Calculated properties

α-cristobalite SiO2(101) slab bearing 4.9 single silanols (≡Si-OH) per square nanometer of surface, loss peak (mostly the antisymmetric deformation of CH3 bonded to Si) in the infrared difference spectrum (after less before, reacting groups only, field normal to the surface, 20 cm-1 line width) of the step O-SiMe3* + WF6 → O-WF5* + SiMe3F (earlier: SiMe3(NMe2) binds at O-H and loses NMe2 as HNMe2), supercell cross-section 1.6 nm²
functional: r²SCAN+rVV10
remark: such values missed their lab check in r2SCAN+rVV10; the product may have lower forms
harmonic vibrational wavenumber ν̃: 1464 cm⁻¹

clean Ru(0001) surface, gain peak (mostly the C-O stretch of O bonded to C and Ru) in the infrared difference spectrum (after less before, reacting groups only, field normal to the surface, 20 cm-1 line width) of the step W(CO)5* → W(CO)4* + CO* (earlier: W(CO)6 dissociates at its bond to CO), supercell cross-section 1.0 nm²
functional: r²SCAN+rVV10
remark: such values missed their lab check in r2SCAN+rVV10; the product may have lower forms
harmonic vibrational wavenumber ν̃: 1534 cm⁻¹